Calculated properties

DFT-LDA gives CaCuSb in #194 a computed band gap of 0.00 eV.
r2SCAN+SOC predicts that WMoGeSi in #25 has a computed band gap of 0.00 eV.
PBE+D3 gives hexagonal close-packed lutetium a computed band gap of 0.00 eV. Experiment gives Lu (P63/mmc) a band gap of 0 eV (a metal, no gap).
GW (G₀W₀@PBEsol) predicts that zinc-blende SiGe (biaxially strained by -0.5% in the (001) plane) has a computed band gap of 0.93 eV. In experiments on Si0.5Ge0.5 (alloy, amorphous), the optical gap is 1.45 eV (film, hydrogenated a-Si,Ge:H, about 50 at.% Ge, glow discharge, Tauc plot).